Simulation summary

Task: estimate the LAK on r²SCAN geometries result for crystalline InGaZnO4 (R3m) containing 4.9×10²⁰ cm⁻³ of substitutional Ge on 4% of the Ga positions (non-SOC calculation, crystal with distinct Ga and Zn layers, ordered array of charge-neutral dopants, undoped lattice constants from r2SCAN) (remark: the same calculation in HSE06 missed its lab check).
Answer: EF − E_VBM 2.706 eV, energy upshift ΔE of the fundamental absorption edge 0.730 eV, optical (conductivity) effective mass of electrons 0.357 m_0 and Drude plasma frequency 1.38 eV

Task: estimate the r2SCAN result for the Co–Co solute pair (both atoms on Cu lattice sites) in Cu [Fm-3m, #225] (108 sites, pair separation 2.52 Å, site-to-site distance 2.53 Å, 4 host atoms adjacent to both, ferromagnetic (parallel) spins) (remark: not checked against measurements; a lower filling of the d orbitals may be missing).
Answer: relative energy of the antiferromagnetically aligned configuration with respect to this one 0.050 eV